[PBEsol] HfZrTiN3 (space group P3m1), +1.5% biaxial strain in the (0001) plane: DOS near EF (about ±0.2 eV) = 0.363 states/eV per atom